Simulation summary

r2SCAN meta-GGA run on Zn_Ru in a-Ru37Ta37N26, mean over sites (remark: a learned potential made the glass) finished: Zn Bader charge = -0.03 e, V_Bader(Zn) = 13.2 Å3, magnetic moment on Zn = 0 μ_B, NN distance around Zn = 2.60 Å
r2SCAN meta-GGA run on ZnSe, Li_{Zn}, charge -1, atom: Zn with 4 Se at 2.41 to 2.47 Å, 4.0 Å from the defect finished: ground-state Bader charge of Zn = 0.80 e, change in Zn Bader charge relative to the perfect crystal = 0.00 e
r2SCAN meta-GGA run on cubic ZnS, P_{S}, charge -1, atom: Zn with 1 P at 2.26 Å and 3 S at 2.37 to 2.38 Å, 2.3 Å from the defect finished: ground-state Bader charge of Zn = 0.81 e, change in Zn Bader charge relative to the perfect crystal = -0.13 e
r2SCAN meta-GGA run on an extra Zn atom in amorphous MgSiO3, charge +2, mean over cells (remark: a learned potential made the glass) finished: Bader charge on the zinc (Zn) atom before migration = 1.36 e, M_tot (initial state of migration) = 0.0 μ_B, distance between Zn and the closest neighboring atom in the initial configuration for migration = 1.88 Å, E_strain of the glass (initial state of migration) = 3.19 eV
r2SCAN meta-GGA run on W2C (space group #162), Zn diffusion via vacancies, on W's site, paired with a vacancy of W finished: QTAIM charge of Zn in the ground-state configuration = 0.37 e, magnetic moment of Zn in the lowest-energy state = 0 μ_B, relaxation volume in the lowest-energy state = -2.4 Å3, closest Zn-C contact in the lowest-energy structure = 1.98 Å, closest Zn-W contact in the lowest-energy structure = 2.56 Å
r2SCAN meta-GGA run on CoSi2 (space group #225), Zn diffusing interstitially finished: QTAIM charge of Zn in the ground-state configuration = -0.34 e, magnetic moment of Zn in the lowest-energy state = 0 μ_B, relaxation volume in the lowest-energy state = 10.4 Å3, closest Zn-Si contact in the lowest-energy structure = 2.43 Å, closest Zn-Co contact in the lowest-energy structure = 2.49 Å
r2SCAN on r2SCAN+rVV10 geometries run on hydroxylated (0001) slab of wurtzite ZnO (bridging OH: 5.6 nm⁻²), surface Zn atom (bonded to 3 O, and to N of the adsorbate; 1.4 Å below the adsorbate-free surface's top heavy atom) beside intact adsorbed pyridine, coverage 0.92 per nm² (remark: the slab has an unscreened polarization field; a bond of the surface opens) finished: Bader charge on Zn in the ground state = 1.27 e, q_Bader(Zn) with the core hole (hole charge included) = 1.85 e
r2SCAN meta-GGA run on zinc interstitial in amorphous SrTiO3, charge 0, mean over cells' lowest sites (remark: a learned potential made the glass) finished: Zn Bader charge = 0.14 e, total magnetisation = 0.0 μ_B
r2SCAN meta-GGA run on MoP (space group P-6m2), Zn migration by the vacancy mechanism, on P's site, paired with a vacancy of P finished: Bader charge on Zn at the saddle point = -0.19 e, m_Zn at the TS = 0 μ_B, relaxation volume at the saddle point = -0.9 Å3, nearest zinc-molybdenum distance at the transition state = 2.53 Å, nearest zinc-phosphorus distance at the transition state = 3.08 Å
r2SCAN on r2SCAN+rVV10 geometries run on a-SiO2 functionalized with OH at 4.1 groups/nm², Zn atom (bonded to 2 O of the surface) of the adsorbed product of the step O-H* + O-Zn(OH)* → (O)2Zn* + H2O (earlier: ZnMe2 binds at O-H and loses Me as CH4, then H2O replaces the grafted group's Me with OH, releasing CH4), coverage 0.69 per nm² (remark: one small patch, and a learned potential made the glass; the surface is metastable, as it has a lower form; the product may have lower forms) finished: Bader charge on Zn in the ground state = 1.32 e, q_Bader(Zn) with the core hole (hole charge included) = 1.95 e, adsorbate Bader electron gain in the core-hole state (overstates charge transfer) = 0.37